Calculated properties

Q: What does r²SCAN give for Bi at the Σ3 (112)[1-10] symmetric tilt grain boundary in bcc Mo (most stable site, one solute atom per 0.73 nm²)?
A: The shortest Bi-Mo distance from the solute is 2.82 Å, the Bader charge of the Bi solute is -0.39 e and the Voronoi volume of the Bi solute is 17.5 Å³.